With r2SCAN, we obtain for CsAg2Se2 (I4/mmm) a heat of formation of -0.56 eV/atom.
With r²SCAN+rVV10, we obtain for RaCdSiTe4 (Ama2) a heat of formation of -0.79 eV/atom.
Calculations on HfVO4 (Cmmm) with r2SCAN yield a heat of formation of -3.12 eV/atom.
With r²SCAN+rVV10, we obtain for BiCo2SbS2 (P21) a heat of formation of -0.30 eV/atom.
Calculations on Ag2CdSiSe3S (Cm) with HSEsol yield a heat of formation of -0.48 eV/atom.
With r2SCAN, we obtain for LaIr2B2 (Fddd) a heat of formation of -0.85 eV/atom.
Calculations on Ca7GeTe8F48 (Imm2) with r2SCAN yield a heat of formation of -2.81 eV/atom.
With r2SCAN, we obtain for K7LiPb8O12 (P1) a heat of formation of -1.41 eV/atom.
Calculations on BaZn3Ga2 (Cmcm) with LDA yield a heat of formation of -0.27 eV/atom.
With r2SCAN, we obtain for Tb2MnSe4 (Pnma) a heat of formation of -1.83 eV/atom.
Calculations on LiRh3Au4In8 (Pm-3m) with r2SCAN yield a heat of formation of -0.25 eV/atom.
With r2SCAN, we obtain for Y7CdGa16 (Amm2) a heat of formation of -0.64 eV/atom.
Calculations on HgZnSn2P4 (I-4) with r²SCAN+rVV10 yield a heat of formation of -0.13 eV/atom.
Calculations on Pt3Zn7 (Imm2) with r2SCAN yield a heat of formation of -0.40 eV/atom.
Calculations on Ca5TeSe3S (R3m) with HSE06+D3 yield a heat of formation of -2.27 eV/atom.
With r²SCANh, we obtain for NaLa7Ta7IO32 (P1) a heat of formation of -3.19 eV/atom.